| Formula | Symmetry | Case | Functional | Remark | Isotropic ²⁹Si hyperfine coupling a [MHz] | Axial ²⁹Si hyperfine coupling b (A∥ = a + 2b) [MHz] |
|---|---|---|---|---|---|---|
| diamond cubic Si | Fd-3m | Al on Si's site next to a vacancy of Si, charge -1, spin 1, about D3d symmetry, nucleus: Si with 4 Si at 2.34 to 2.36 Å, 2.35 Å from the atom with the most spin, mean of 12 alike | DFT-HSE06 | the ground state is unsure; the isotropic part lacks core polarization | -1.12 | -1.28 |